Simulation summary

| Compound | Case | Functional | Remark | Result |
|---|---|---|---|---|
| Zn-substituted IrAl(110) (one Al replaced in the terminating Al/Ir plane) | - | rev-vdW-DF2 | - | vertical offset of Zn above the highest atoms of the clean substrate 0.17 angstrom; shift of Zn from its lattice site 0.17 angstrom; shortest Zn–Ir distance 2.66 angstrom; shortest Zn–Al distance 3.00 angstrom; net charge on zinc (Bader partitioning) 0.39 e; maximal displacement magnitude among host atoms 0.04 angstrom |
| gas-phase reaction Te(NiPr2)2 → Te(NHiPr)(NiPr2) + propene | - | transition-state theory on r2SCAN-D4//PBE0-D3(BJ) | not checked against measurements | log10 of the high-pressure-limit rate constant in s⁻¹ at 200 °C -13.4; log10 of the high-pressure-limit rate constant in s⁻¹ at 300 °C -8.8; log10 of the high-pressure-limit rate constant in s⁻¹ at 400 °C -5.5 |
| interstitial O<sub>2</sub> in amorphous In-Zn-O (In:Zn = 1:1) | charge -1, as a superoxide ion, with O bonded to In at 2.29 Å, and O bonded to Zn at 2.22 Å, In at 2.42 Å, Zn at 2.46 Å | r2SCAN | a learned potential made the glass | O–O bond distance 1.324 angstrom; ω<sub>max</sub> of the defect (harmonic, host fixed) 1158 cm^-1; Bader charge averaged over those O atoms -0.43 e |
| AlMe2Cl adsorbed on chlorinated monoclinic HfO2(-111), with 2.3 terminal Cl and 6.9 bridging Cl per nm² | coverage 0.76 × 10¹⁴ cm⁻², molecular state | r2SCAN+rVV10 | not checked against measurements; counts from the monomer, though the vapour can be largely dimers | binding energy to the surface (negative if bound) -0.79 eV |